| Compound | Symmetry | Theory | Largest local moment [μ_B] | Magnetization [T] | Energetic preference for ferromagnetism over the lowest-lying alternative ordering [meV per magnetic atom] |
|---|---|---|---|---|---|
| ZnNiS2 | Pc | r2SCAN+rVV10 | 1.32 | 0.00 | -34.9 |